When an ordered monolayer of the sulfonic acid C4H10O3S (R-SO3H → RSO3* + H*, R = butyl, H* on a surface anion) on bare monoclinic ZrO2(001) substrate (2.48 molecules/nm², 2 per cell) is calculated with rev-vdW-DF2 (remark: this kind of calculation missed its lab check; such changes were mostly too negative; the surface may rebuild to a lower form; includes a rearrangement of the surface), the change in work function on coating (the step in the vacuum level, with no band bending) is -1.01 eV. We ran HSE06 on r²SCAN geometries on an O atom (bonded to 2 Ga and 1 Zn at 1.80 to 2.12 Å) in gallium zinc oxide (amorphous, 2 Ga per 1 Zn) (defect-free quenched configuration #3) (remark: such values missed their lab check; a learned potential made the glass) and found that its quadrupole coupling C_Q of ¹⁷O is 3.55 MHz. When an In atom (neighbours O at 2.06, 2.11, 2.12, 2.15 and 2.29 Å; nearest metal Ga at 3.03 Å) in amorphous indium gallium zinc oxide with an atomic ratio of In:Ga:Zn = 1:3:2 (defect-free quenched configuration #6) is calculated with HSE06 ΔSCF on r²SCAN geometries (remark: not checked against measurements; a learned potential made the glass), the core-level In 3d binding-energy shift (relative to its element's mean in the defect-free film) is 0.52 eV. We ran r²SCAN + transition-state theory with a kT/h prefactor on an O dangling bond (backed by one Si) near the interface of SiO2 on Si0.5Ge0.5(001) strained to Si (5.3 Å into the amorphous SiO2 from interface 1, total charge 0, reaction: O-H + H′2 → O-H′ + HH′) (remark: one path at one site in one model; the reactants have a lower arrangement; the same calculation in HSE06 missed its lab check) and found that its log10 of the zero-point-corrected forward rate per second (at 125 °C) is -21.1 and its log10 of the zero-point-corrected forward rate per second (at 400 °C) is -7.0.